First-principles data

1. GaP (F-43m), Si on P's site at the Ga core of the 90° Shockley partial, Burgers vector 1/6⟨112⟩, line along ⟨110⟩, glide plane (111), core structure: glide set, with the double-period reconstruction, one defect per 15.4 Å of line: dielectric-dependent r²SCAN hybrid on r²SCAN geometries (remark: the same calculation in r2SCAN missed its lab check in Si; only the best place tried, as it's hardly bound or is repelled; includes the potential of a charged line, which depends on the cell) defect–dislocation binding energy at midgap EF, q = +1 at the core and q = -1 in the bulk, positive for attraction 0.10 eV
2. Ga-Zn-O in the amorphous phase (Ga:Zn at. ratio 1:1), O atom (of a hydroxyl; neighbours Ga at 1.93 Å (which has 5 O), Zn at 2.02 Å (5 O), Zn at 2.14 Å (4 O); H at 0.983 Å; 0.98 Å from the defect) at interstitial H (charge +1; as a hydroxyl; nearest metals Zn at 2.3 Å, Ga at 2.6 Å, Ga at 2.6 Å, Zn at 2.6 Å and Zn at 2.7 Å): LAK with a full core hole on r²SCAN geometries (remark: such values missed their lab check; a learned potential made the glass) shift in the O K-edge absorption threshold with respect to the same atom without the defect 1.82 eV, O K-edge absorption centroid shift relative to the same atom without the defect 1.03 eV
3. Pca2₁ HfO2 with Y on 12.5% and W on 6.25% of the cation sites, stress-free, single Hf26Y4W2O64 special quasirandom structure, lowest-barrier path found without constraints for polarization reversal in 32 formula units: r²SCAN (remark: not checked against measurements; the saddle is unconfirmed; its saddle is one of uniform reversal) ΔEsw (switching barrier) 22.5 meV per formula unit
4. 4H-silicon carbide, S atom occupying a Si lattice site (S_Si), 4H polytype, charge -1, spin 1/2, on the quasi-cubic site of Si, about Cs symmetry, nucleus: Si with 4 C at 1.88 to 1.89 Å, 1.88 Å from the atom with the most spin, mean of 2 alike: r²SCAN on HSE06 geometries (remark: the isotropic part lacks core polarization) isotropic HFCC of ²⁹Si 8.99 MHz, A_dip(²⁹Si) (A∥ = A_iso + 2A_dip) -1.14 MHz